Calculated properties

## Pb6SeSTe4 in C2/m
HISS results
mean atomic volume: 32 Å3/atom

## Cs2GeCl4Br2 in I4/mmm
GGA-PBEsol results
elastic tensor component C33: 15.07 GPa
elastic tensor component C44: 7.33 GPa
Poisson's ratio (Voigt–Reuss–Hill average): 0.265
polycrystalline longitudinal elastic wave velocity v_l: 2.250 km/s
aggregate shear-wave velocity V_S: 1.273 km/s
θ_D^el: 134.2 K

## rhombohedral LaRb3Cl6 in No. 148
r2SCAN+D3(BJ)-ATM results
calculated E_g^dir: 5.454 eV

## cubic Zn4RhSc in No. 216, uniaxial strain ∥ [001]: +2.4%, transverse dimensions constant
GGA-PBEsol results
remark: doubtful
mean high-frequency relative permittivity: 30.24
mean long-wavelength refractive index: 5.499

## orthorhombic NiMnCo2B2 in No. 42, +1.5% [001]/[100] shear strain
HSE results
magnetization M: 1.2 μ_B/atom

## moncheite (platinum ditelluride), +1.5% [1-100]/[11-20] shear strain
r²SCAN results
mean density of states in a window of roughly ±0.2 eV centred on E_F: 0.378 states/eV per atom
mean Fermi velocity ⟨v_F⟩: 5.089 10⁵ m/s
strain energy E_s: 0.913 meV atom⁻¹
shearing stress (τ): 0.752 GPa

## orthorhombic MoRuCN in No. 38
r2SCAN+SOC results
remark: doubtful: the average over energy may be far from the value at the Fermi level itself, and can even change the other way
mean density of states in a window of roughly ±0.2 eV centred on E_F: 0.445 states/eV per atom

## Zn2PBr in I-42d, -1.5% uniaxial strain along [001], other dimensions held
r²SCAN results
average nearest-neighbor distance: 2.376 Å
shortest P–neighbor distance in the first coordination shell: 2.266 Å
maximum first-shell bond length around phosphorus: 2.266 Å

## trigonal Cr2HfSiC4 in No. 156
GGA-PBEsol results
mean density of states in a window of roughly ±0.2 eV centred on E_F: 0.483 states/eV per atom

## trigonal HgCd5S4Se2 in No. 156
PET-OMAD-S+D3(BJ) (machine-learned potential) results
mean atomic volume: 25 Å3/atom

## trigonal Ag2SrS2 in No. 164
HSE results
E_form: -1.0 eV/atom

## orthorhombic CH3Cl in No. 36, at 6 GPa
GLLB-SC results
calculated band gap: 8.5 eV

## tetragonal SrGeN2 in No. 122
GGA-PBEsol results
elastic tensor component C13: 82.70 GPa
elastic tensor component C33: 112.9 GPa
elastic tensor component C44: 72.89 GPa
Poisson's ratio (Voigt–Reuss–Hill average): 0.286
polycrystalline longitudinal elastic wave velocity v_l: 5.909 km/s
aggregate shear-wave velocity V_S: 3.236 km/s

## trigonal Cs6OTe2 in No. 164
r²SCAN results
remark: without LO-TO splitting
highest Γ-point phonon frequency: 222 1/cm

## rhombohedral La2AsSe in No. 166
PET-OMAD-S (machine-learned potential) results
remark: without LO-TO splitting
highest Γ-point phonon frequency: 164 1/cm

## orthorhombic TlCs2Cl3 in No. 71, ε_biax = +0.75% in the (001) plane
SCAN+rVV10 results
mean atomic volume: 38 Å3/atom